Calculated properties

Within rMS-RPBEl, the (100) surface of CoNi₃Al₃ in Imm2, orthorhombic (film 6.6 angstroms in thickness) is found to have a net spin moment of 0.30 μB per atom.
Ta3Nb4N7 in P3m1 was studied in DFT (PBEsol), where its calculated E_gap (HOMO-LUMO) equals 0.000 eV.
Within DFT (PBEsol), the (110) surface of Mg₄Pt₂Ga₃ in C2/m, monoclinic (film 8.1 angstroms in thickness) is found to have an electronic density of states near the Fermi level (within about 0.2 eV) of 0.488 states/eV per atom.
Within HSE06 hybrid DFT, the (001) surface of CaMgGe in Pnma, orthorhombic (film 4.1 angstroms in thickness) is found to have a mean distance to the closest neighbouring atom of 2.738 Å, an extent of the slab's atomic coordinates along the surface normal of 2.808 Å and a minimum distance between any two atoms of 2.653 Å.
Within HSE06 hybrid DFT, BaSn₅Te₆ in C2/m, monoclinic is found to have a calculated energy band gap of 0.85 eV.
Within DFT (PBEsol), the (110) surface of Fe₅Pt₄Ni in Pmmm, orthorhombic (film 8.6 angstroms in thickness) is found to have an electronic density of states near the Fermi level (within about 0.2 eV) of 0.911 states/eV per atom, an electron spin polarization in an energy window around EF of -54.36 % and a largest local spin magnetic moment μ_spin of 3.067 μB.
Within BEEF-vdW, Ba2SrTi2O7 in Cmmm (remark: doubtful: it includes the strain energy of another functional's geometry) is found to have an alloy formation enthalpy from the I4/mmm parent compounds Sr₃Ti₂O₇ and Ba₃Ti₂O₇ of 7.041 meV per atom.
Neutral Hf on the Bi site (HfBi) in Hf₃Zr₃ZnBi₂ in P31m, trigonal (27-site supercell, all Δμ = 0 relative to the elemental phases) was studied in DFT (PBEsol), where its energy of formation equals 2.54 eV.
Within r2SCAN+rVV10, Cl replacing Te (ClTe) (site 2 of 4) in GeBi₄Te₇ in P3̄m1, trigonal (1 of 21 replaced) is found to have an a-axis length of 4.394 Å, a c-axis lattice parameter of 23.87 Å, a ⟨d⟩ from the doped site to its 3 NNs of 3.000 Å and an atomic volume change ΔΩ/Ω0 of -0.106 %.
A neutral As vacancy (site 3 of 6) in InAl2As3 in P3m1 (36-atom cell) was studied in r2SCAN meta-GGA (remark: doubtful), where its net spin magnetic moment per cell equals 1 μB.
The (112̄0) surface of Sc₂AuGa₃ in P3m1, trigonal (film 10.8 angstroms in thickness) was studied in AM05, where its work function φ equals 3.98 eV.
Within PET-MAD-S 1.6 (machine-learned potential), the (100) surface of Ag₄Zn₃ in I4/mmm, tetragonal (film 7.6 angstroms in thickness) is found to have a surface energy per unit area of 1.04 J/m^2.
Within r2SCAN+D3(BJ)-ATM, a neutral H interstitial in Y2PdGa7 in P4mm (30-atom cell, from the pure elements) (remark: doubtful: it includes the strain energy of another functional's geometry) is found to have an energy of formation of 0.72 eV.
PdAuIn in R3̄m, rhombohedral was studied in HSEsol+SOC, where its calculated energy band gap equals 0.00 eV.
Within r2SCAN meta-GGA, the (100) surface of Pd₇CuP₂ in I4/mmm, tetragonal (film 5.8 angstroms in thickness) is found to have a work function φ of 4.68 eV.
The (110) surface of YRhPdZn in F4̄3m, cubic (film 9.1 angstroms in thickness) was studied in r2SCAN+D3(BJ)-ATM, where its work function φ equals 3.47 eV.
ordered SrSi₀.₅Ge₀.₅F in Cm, monoclinic was studied in HSE06 hybrid DFT, where its alloy formation enthalpy from the R3̄m parent compounds SrGeF and SrSiF equals 4.498 meV per atom.
Within r2SCAN meta-GGA, Se replacing Cl (SeCl) in KAgOsCl₆ in P312, trigonal (1 of 18 replaced) is found to have an a-axis length of 6.741 Å, a c-axis lattice parameter of 6.553 Å, an average distance from the impurity site to its closest neighbour of 2.271 Å and an atomic volume change ΔΩ/Ω0 of -0.548 %.
Within DFT (PBEsol), the (101) surface of Ta₃Mo₂Fe in P4/mmm, tetragonal (film 9.0 angstroms in thickness) is found to have a work function φ of 3.72 eV.
The (100) surface of CaZnGa₃ in I4mm, tetragonal (film 6.2 angstroms in thickness) was studied in HSE06 hybrid DFT, where its electronic density of states near the Fermi level (within about 0.2 eV) equals 0.337 states/eV per atom.
The neutral F self-interstitial (Fᵢ) in CsRbTeF₆ in P3, trigonal (27-site supercell, all Δμ = 0 relative to the elemental phases) was studied in HSE06 hybrid DFT, where its energy of formation equals -0.85 eV.
Within AM05, As substituting for N (site 1 of 3) in Y2Sc3InN6 in C2 (1 in 18) (remark: doubtful: it includes the strain energy of another functional's geometry) is found to have a ΔE_sub of 3.89 eV.
Within r2SCAN meta-GGA, the (100) surface of Na₂CrO₄ in I4̄2m, tetragonal (film 8.3 angstroms in thickness) is found to have an electron affinity χ of 4.24 eV.
The (010) surface of Au3In5Sb in Imm2 (7.0 Å film) was studied in HSE06 hybrid DFT, where its electronic density of states near the Fermi level (within about 0.2 eV) equals 0.354 states/eV per atom.